Computed values

| crystal | space group | theory | result |
|---|---|---|---|
| GaZn8Au2 | C2/m, No. 12 | r2SCAN | Vzz at the Au nucleus -9.88 ×10²¹ V/m²; EFG asymmetry parameter η at the Au site 0.39; magnitude of the Au quadrupole coupling constant 131 MHz; highest nuclear quadrupole resonance frequency of gold 67.0 MHz |
| In3HgBr3 | R-3, No. 148 | r²SCAN+rVV10 | Vzz at the Hg nucleus 11.3 ×10²¹ V/m²; EFG asymmetry parameter η at the Hg site 0.00; magnitude of the Hg quadrupole coupling constant 106 MHz; highest nuclear quadrupole resonance frequency of mercury 53.0 MHz |